Calculated properties

DFT-r2SCAN predicts that shandite-type Pd3Tl2S2 has a percent change of axes for 1 percent of volume (a) of 0.33 and a percent change of axes for 1 percent of volume (c) of 0.34.
DFT-r2SCAN gives tetragonal BaMnPF (P4/nmm) a percent change of axes for 1 percent of volume (a) of 0.32 and a percent change of axes for 1 percent of volume (c) of 0.35.
r²SCAN+rVV10 predicts that β-selenium dioxide has a percent change of axes for 1 percent of volume (a) of 0.13, a percent change of axes for 1 percent of volume (b) of 0.16 and a percent change of axes for 1 percent of volume (c) of 0.71.
DFT-r2SCAN predicts that ZrTi2O6 (Cm) has a percent change of axes for 1 percent of volume (a) of 0.28, a percent change of axes for 1 percent of volume (b) of 0.30 and a percent change of axes for 1 percent of volume (c) of 0.32.
DFT-r2SCAN gives gamma-yttrium pyrosilicate a percent change of axes for 1 percent of volume (a) of 0.41, a percent change of axes for 1 percent of volume (b) of 0.22 and a percent change of axes for 1 percent of volume (c) of 0.38.
DFT-r2SCAN gives tetragonal Pt3Ga (I4/mcm) a percent change of axes for 1 percent of volume (a) of 0.34 and a percent change of axes for 1 percent of volume (c) of 0.32.
DFT-r2SCAN gives spinel Cu2GeO4 (I4_1/amd) a percent change of axes for 1 percent of volume (a) of -0.02 and a percent change of axes for 1 percent of volume (c) of 1.04.
DFT-r2SCAN predicts that orthorhombic Ba2Y(CO3)2F3 (Pbcn) has a percent change of axes for 1 percent of volume (a) of 0.30, a percent change of axes for 1 percent of volume (b) of 0.52 and a percent change of axes for 1 percent of volume (c) of 0.19.
r²SCAN+U predicts that 9R-cesium nickel fluoride has a percent change of axes for 1 percent of volume (a) of 0.38 and a percent change of axes for 1 percent of volume (c) of 0.24.
DFT-r2SCAN gives trigonal Sr3Ga3Ge2TaO14 (P321) a percent change of axes for 1 percent of volume (a) of 0.39 and a percent change of axes for 1 percent of volume (c) of 0.22.
r²SCAN+rVV10 predicts that monoclinic Mg(H2PO4)2·2H2O (P2_1/c) has a percent change of axes for 1 percent of volume (a) of 0.46, a percent change of axes for 1 percent of volume (b) of 0.14 and a percent change of axes for 1 percent of volume (c) of 0.20.
DFT-r2SCAN predicts that rhombohedral Zn3BeS4 (R3m) has a percent change of axes for 1 percent of volume (a) of 0.35 and a percent change of axes for 1 percent of volume (c) of 0.30.
DFT-r2SCAN predicts that Cr2GaC (P63/mmc) has a percent change of axes for 1 percent of volume (a) of 0.33 and a percent change of axes for 1 percent of volume (c) of 0.35.
DFT-r2SCAN predicts that YGa6 (P4/nbm) has a percent change of axes for 1 percent of volume (a) of 0.40 and a percent change of axes for 1 percent of volume (c) of 0.20.
DFT-r2SCAN gives Y5Si3 (P63/mcm) a percent change of axes for 1 percent of volume (a) of 0.27 and a percent change of axes for 1 percent of volume (c) of 0.46.
DFT-r2SCAN predicts that trigonal SrAs2O6 (P-31m) has a percent change of axes for 1 percent of volume (a) of 0.20 and a percent change of axes for 1 percent of volume (c) of 0.59.